First-principles data

compound, space group, theory, remark, ΔH_mix relative to HfMoS2Te2 (P3m1) and HfWS2Te2 (P3m1) [meV per atom]
Hf2MoWS4Te4, Cm, r2SCAN+D3(BJ), doubtful: it includes the strain energy of another functional's geometry, -2.053